Calculated properties

transition-state theory on HSE06-D3(BJ)//r2SCAN+rVV10 run on silicon (100) surface in the 2×1 reconstruction with one fluorine atom at each end of every dimer, etch step (*Si)2SiF2 + H2O(g) → (*Si)SiF2(OH) + *SiH (H2O breaking the Si-Si back bond; once the site has reacted with 1 F2), lateral cell size: 1.18 nm² (remark: r2SCAN+rVV10 missed its lab check on barriers) finished: log10 of the rate of crossing the barrier in s⁻¹ (from the gas at 1 Torr, per free site, 25 °C) = -8.7, log10 of the rate of crossing the barrier in s⁻¹ (from the gas at 1 Torr, per free site, 250 °C) = -4.3, log10 of the rate of crossing the barrier in s⁻¹ (from the gas at 1 Torr, per free site, 600 °C) = -1.8, log10 of the rate constant of crossing the barrier in s⁻¹ (from the adsorbed state, 25 °C) = -5.2, log10 of the rate constant of crossing the barrier in s⁻¹ (from the adsorbed state, 250 °C) = 1.9, log10 of the rate constant of crossing the barrier in s⁻¹ (from the adsorbed state, 600 °C) = 5.7
ωB97X-D3(BJ) run on gas-phase TS for WF6 + Si(OCH3)(OSiH3)3 → W(OSi(OSiH3)3)F5 + CH3F, singlet path; second reactant: a molecular model of a methoxy group; surface modeled: silica finished: W-F distance (breaking bond) = 2.01 Å, W-F Mayer bond order (breaking bond) = 0.64, C-O distance (breaking bond) = 2.10 Å, C-O Mayer bond order (breaking bond) = 0.27, W-O distance (forming bond) = 1.99 Å, W-O Mayer bond order (forming bond) = 0.75
ωB97M-V//ωB97X-D3(BJ) run on gas-phase dissociative electron attachment e⁻ + iPrCpH → C8H11 (SMILES C[C](C)C1=CC=CC1) + H⁻, parent molecule: 1-isopropylcyclopentadiene (remark: not checked against measurements) finished: thermochemical threshold energy at 0 K = 2.48 eV
DFT (r2SCAN) run on amorphous mixed oxide of indium, gallium and zinc in the atomic proportions 4:2:3, Zn atom (bonded to 4 O; to 5 O without the defect; 3.87 Å from the defect) at interstitial H (charge -1; as a hydroxyl; nearest metals Zn at 2.7 Å, Ga at 2.7 Å, Zn at 2.7 Å, In at 2.8 Å and In at 3.0 Å) (remark: not checked against measurements; a learned potential made the glass; metals trap two of the electrons, and in HSE06 such forms are almost never as stable as charge +1; includes a lasting rearrangement of the glass; without the cell's charged background, about 0.2 eV higher per unit of positive charge; with the core hole its sign may differ) finished: initial-state Zn 1s binding-energy shift (relative to its element's mean in the defect-free film) = -0.36 eV, initial-state Zn 1s binding-energy shift (relative to the same atom without the defect) = 0.37 eV
HSE06-D3(BJ)//r2SCAN+rVV10 run on α-cristobalite SiO2(101) with 4.9 Q3 silanols (single Si-OH) per nm², reaction O-SiMe3* + AlCl3 → O-AlCl2* + SiMe3Cl (inhibitor's displacement; following O-H* + SiMe3(NMe2) → O-SiMe3* + HNMe2; the grafted Si is bonded to one O of the surface), 1.63 nm² simulation cell (remark: not checked against measurements) finished: adsorption energy before reaction (negative if bound) = -1.72 eV, reaction energy (from the separated reactants to the separated products, at the best site found) = -0.90 eV
LDA + Landauer transport run on bcc Mo(110) / about 7 Å of melt-quenched MoO2 / fcc Cu(111) junction, the lowest in energy of 3 small samples, listed from the bottom up, matched at 11:14 surface cells, strained by up to 1.7%, each crystal's close-packed rows turned from the last one's by 4° (remark: the same calculation in r2SCAN missed its lab check on sharp joins of pure metals; a learned potential made the glass; the film has reacted with the leads; its magnetic state is unsure) finished: specific resistance of one spin channel alone (spin up) = 8.87 fΩ m², specific resistance of one spin channel alone (spin down) = 9.69 fΩ m²
LAK on r2SCAN geometries run on amorphous InGaZnO4 of low density (5.53 g/cm³), Zn atom (bonded to 5 O; 3.80 Å from the defect) at an O vacancy (charge 0; the missing O was bonded to 2 In, 1 Ga and 1 Zn; nearest metals Zn at 1.5 Å, Ga at 1.6 Å, In at 2.3 Å, In at 2.6 Å and Zn at 3.8 Å) (remark: such values missed their lab check; a learned potential made the glass; the sign means little, as η is near 1) finished: quadrupole coupling C_Q of ⁶⁷Zn = -14.4 MHz
transition-state theory with Eckart tunneling on r2SCAN-D4//ωB97X-D3(BJ) run on Rh(CH2CHCH2)(CO) + NH3 → RhH(CH2CHCH2)(NH2)(CO) (gas phase, oxidative addition) (remark: the same calculation in ωB97M-V missed its lab check on rates; may be far slower at low pressure; the pair may be trapped as a complex) finished: log10 of the rate constant in cm³ molecule⁻¹ s⁻¹ (100 °C, high-pressure limit) = -14.2, log10 of the rate constant in cm³ molecule⁻¹ s⁻¹ (200 °C, high-pressure limit) = -14.1, log10 of the rate constant in cm³ molecule⁻¹ s⁻¹ (300 °C, high-pressure limit) = -14.0, log10 of the rate constant in cm³ molecule⁻¹ s⁻¹ (400 °C, high-pressure limit) = -13.9
HSE06 on r2SCAN geometries run on amorphous mixed oxide of indium, gallium and zinc in the atomic proportions 4:1:1, O vacancy (charge +1) (remark: not checked against measurements; a learned potential made the glass; such forms are almost never the stable ones; most sites may ionize in a larger cell) finished: standard deviation of the whole ESR pattern from In, Ga and H hyperfine splittings (mean over 11 sites) = 268.5 mT, standard deviation of the whole ESR pattern from In, Ga and H hyperfine splittings (lowest of 11 sites) = 69.5 mT, standard deviation of the whole ESR pattern from In, Ga and H hyperfine splittings (highest of 11 sites) = 662.0 mT, scatter (1σ) of the standard deviation of the whole ESR pattern from In, Ga and H hyperfine splittings (over 11 sites) = 163.3 mT
hybrid DFT (HSE06) run on corundum (Al2O3), Al-site P (P_Al), total magnetic moment 0 μB for q = +2 and 1 μB for q = +1 (remark: one charge is never the lowest (negative U); such values missed their lab check) finished: relaxation energy (charge +2, from the geometry of charge +1) = 2.80 eV, Huang Rhys factor (charge +2, from the geometry of charge +1) = 43, effective phonon energy (charge +2, along the +2/+1 configuration coordinate) = 61 meV, effective phonon energy (charge +1, along the +2/+1 configuration coordinate) = 45 meV, emission width at 0 K (hole capture at charge +1) = 0.78 eV
DFT (r2SCAN) run on Co solute at the CSL-matched Cu(111)‖Ru(0001) interface, lowest-energy site, 1 solute per 0.72 nm², 13:12 coincidence of surface cells, 16.1° rotation, Ru strained -2.7% and -2.7% (remark: an idealized interface, with no sites tried inside the Ru) finished: shortest Co-Cu distance from the solute = 2.47 Å, shortest Co-Ru distance from the solute = 2.62 Å, Bader charge of the Co solute = 0.19 e, Hirshfeld magnetic moment of the Co solute = 1.85 μB, Voronoi volume of the Co solute = 12.0 Å³
r2SCAN+rVV10 run on AlN(0001), with NH2 on three in four of the top Al atoms and NH3 on the rest, reaction Mo(cht)(CO)3 → Mo(cht)(CO)2* + CO (Mo(cht)(CO)3 = tricarbonyl(cycloheptatriene)molybdenum), 1.00 nm² cell (remark: this method missed its lab check on barriers; the polar slab has an unscreened field) finished: activation barrier (from the adsorbed state) = 1.76 eV, transition-state energy (relative to the separated reactants) = 1.03 eV
PBE0-D3(BJ)//ωB97X-D3(BJ) run on post-reaction complex of the ligand exchange TaI5 + Al(CH3)3 → Ta(CH3)I4 + Al(CH3)2I in the gas phase, singlet state (remark: not checked against measurements) finished: enthalpy at 298 K relative to the separated reactants = -103.1 kJ/mol
r2SCAN+rVV10//rev-vdW-DF2 run on CH2CHC adsorbed on Al-terminated theta-CuAl2(001) (remark: the same calculation in rev-vdW-DF2 missed its lab check) finished: formation energy (against CH4(g) and H2(g)) = 3.42 eV
DFT-PBEsol run on RuAl in No. 221, S randomly substituted for Al, 11.8 defects per 100 lattice sites, i.e. 24% of the Al sublattice finished: root-mean-square displacement of the atoms from their lattice sites = 0.16 Å, largest principal strain against the perfect crystal at equal volume (in any cell, uncertain by up to 2 points) = 2.0 %
RPBE//rev-vdW-DF2 run on reaction HCl* → Cl* + H* on Si-terminated tetragonal MoSi2(112) precovered with 3.2 Cl per nm², periodic surface cell of 1.24 square nanometres (remark: not checked against measurements) finished: reaction energy (each species adsorbed separately) = -1.14 eV
r2SCAN with half a core hole run on amorphous In-Ga-Zn oxide (In:Ga:Zn = 10:1:1), O atom (neighbours Ga at 1.92 Å (which has 5 O), In at 2.05 Å (5 O), In at 2.13 Å (5 O)), defect-free, quenched sample 2, 1 eV broadening, energy scale calibrated to ZnO's measured peak (remark: not checked against measurements; a learned potential made the glass) finished: peak cross-section of the O K-edge absorption (1st of 4 peaks) = 1.00 Mb, peak cross-section of the O K-edge absorption (2nd of 4 peaks) = 0.85 Mb, peak cross-section of the O K-edge absorption (3rd of 4 peaks) = 0.73 Mb, peak cross-section of the O K-edge absorption (4th of 4 peaks) = 0.50 Mb
optB88-vdW//rev-vdW-DF2 run on reaction Al(N(CH3)2)(CH3)* → Al(N(CH3)2)* + CH3* on Mo(111) (remark: this method puts whole depositions too far uphill) finished: reaction energy (each species adsorbed separately) = -0.04 eV
r2SCAN on r2SCAN+rVV10 geometries run on (0001)-oriented hexagonal La2O3 with a hydroxylated surface carrying 10.0 OH sites per nm², surface O atom (bonded to 5 La; 3.2 Å below the surface's top heavy atom; one of 4 alike) (remark: one of several forms of this termination; the surface is metastable, as it has a lower form) finished: Bader charge of O (ground state) = -1.37 e, range of the initial-state O 1s shifts over the like atoms (highest less lowest) = 0.25 eV
r2SCAN-D4//PBE0-D3(BJ) run on the gas-phase reaction SeMe(NMe2) → SeMe + NMe2 (remark: not checked against measurements) finished: bond dissociation enthalpy at 298 K = 179.8 kJ/mol
hybrid DFT (HSE06) run on bixbyite In2O3 in No. 206, In-site Ga (Ga_In), charge +1, spin 1/2, on the In site with 6 O at a mean 2.18 Å, about C1 symmetry, nucleus: In with 5 O at 2.09 to 2.19 Å, 2.54 Å from the atom with the most spin (remark: the isotropic part lacks core polarization) finished: isotropic ¹¹⁵In hyperfine coupling a = -225 MHz, axial ¹¹⁵In hyperfine coupling b (A∥ = a + 2b) = -2.37 MHz
r2SCAN on r2SCAN+rVV10 geometries run on Ta(Hf) substitutional point defect at the 180° domain wall with (010) wall plane in FE orthorhombic Pca2_1 Hf0.5Zr0.5O2, opposite sign of tetragonal distortion in the two domains, no polar-layer offset, local Pbca structure, cations layered along [001], defect of charge +1 at fractional coordinates (0, 0, 0) of the paraelectric parent, wall area 53 Å² per defect, oxygen crosses the cation plane as the wall moves (remark: not checked against measurements) finished: barrier for the same area of wall without the defect = 0.774 eV
r2SCAN-D4//ωB97X-D3(BJ) run on dissociative electron attachment to gas-phase SiF2(SH) yielding F⁻ and SiF(SH) (remark: not checked against measurements) finished: thermochemical threshold energy at 0 K = 1.58 eV
DFT (r2SCAN) run on InGaZnO4 (R3m) with Ta on 6.25% of the Ga sites (7.7×10²⁰ cm⁻³), crystal with Ga and Zn in separate layers, periodic array of neutral dopants, at the undoped r2SCAN lattice, no spin-orbit coupling (remark: the same calculation in HSE06 missed its lab check) finished: Fermi level above the valence band edge = 3.146 eV, rise of the absorption edge = 1.425 eV, optical effective mass of the electrons = 0.510 m_e, unscreened plasma energy = 2.04 eV